DFT results

1. tetragonal potassium azide (No. 123): r²SCAN static dielectric constant 5.7; vs expt.: KN3 (I4/mcm): static permittivity 6.9
2. monoclinic NbSe2Cl2 (No. 12): r2SCAN+rVV10 m_h* along the heaviest direction 6.52 m_0, splitting between the top two valence bands at the VBM 1.11 eV, closest approach in energy of the next band to the lowest conduction band in the vicinity of the CBM 0.87 eV, minimum splitting between the top two valence bands near the VBM 0.89 eV, lightest in-plane electron effective mass 0.36 m_0, conduction-band effective mass ratio in the layer plane (heaviest to lightest direction) 41.4
3. trigonal BiZnSeBr3 (No. 156): r2SCAN+rVV10 CBM effective mass 0.27 m_0
4. monoclinic NaCuCO3 (No. 11), gap: HSE06, wavelength: 589, thickness: 500: r2SCAN with independent particles and HSE06's gap spread in the absorption edge across light polarizations 1.16 eV, α at λ = 589 nm 0.00 per μm, photovoltaic efficiency limit for an absorber thickness of 500 nm 0.7 %, ion-clamped dielectric constant within the independent-particle approximation (IPA) 3.37, Abbe number V_d 16.0
5. triclinic HgH2PO4 (No. 2): HSE06+D3 ΔH_f -1.49 eV per atom
6. trigonal Cs2SF6 (No. 164): r2SCAN+rVV10 ρ 4.29 g/cm3, decomposition energy (negative if stable) 52 meV atom⁻¹, atomization energy per atom 3.40 eV per atom
7. hexagonal Al2B3O6N (No. 186): r²SCAN position of the strongest infrared absorption line in the range 770 to 1250 cm⁻¹ 800 1/cm, intensity of the strongest IR band in the 770–1250 cm⁻¹ region relative to the total IR intensity at all frequencies 21 %, I_IR of the most intense line in the range 770–1250 cm⁻¹ 2414 km/mol per formula unit, volume-normalised total infrared band strength in the range 770–1250 cm⁻¹ 61.53 km/mol per Å³
8. monoclinic LaLuW2N6 (No. 7): r2SCAN+rVV10 lowest optical phonon frequency ω_opt(Γ) 74 1/cm, ω_max(Γ) with LO–TO splitting 979 1/cm
9. tetragonal Li2OsP2 (No. 127): r²SCAN (remark: the magnetic order is undecided) max. atomic moment 0.17 μB, saturation magnetization 0.04 T, unsigned degree of spin polarisation at E_F 0.0 %, ferromagnetic stabilization energy relative to the lowest competing magnetic order 8 meV per magnetic atom
10. orthorhombic WMnP (No. 62): r2SCAN, from the Fermi surface average Drude plasma frequency 2.70 eV
11. orthorhombic K2CoP (No. 63): a learned potential, which relaxed it where DFT didn't equilibrium volume predicted by a machine-learned interatomic potential 25.61 Å3/atom, formation energy (MLIP relaxation, no DFT) -0.217 eV per atom, energy above the hull after geometry optimization with a machine-learning force field alone 150 meV atom⁻¹
12. trigonal NiAlSi2 (No. 156): r2SCAN+rVV10 plasma frequency anisotropy (ω_p,max − ω_p,min) 4.97 eV
13. RuHgZn2 (Fm-3m): r²SCAN max. atomic moment 0.67 μB, saturation magnetization 0.00 T, unsigned degree of spin polarisation at E_F 0.0 %, ferromagnetic stabilization energy relative to the lowest competing magnetic order -14.9 meV per magnetic atom
14. orthorhombic TlIn2Cl3 (No. 63): r2SCAN+rVV10 magnetic moment 0.00 μB per atom
15. monoclinic GaAlGeO5 (No. 15): HSE calculated minimum vertical gap between the valence and conduction bands 4.77 eV, ρ 4.71 g/cm3
16. hexagonal Na6SnSb (No. 187): r²SCAN (remark: the magnetic order is undecided) unsigned degree of spin polarisation at E_F 41 %